| Formula | Symmetry | Functional | net magnetization [μB/atom] |
|---|---|---|---|
| SrAgPdF6 | No. 163 | r2SCAN meta-GGA | 0.11 |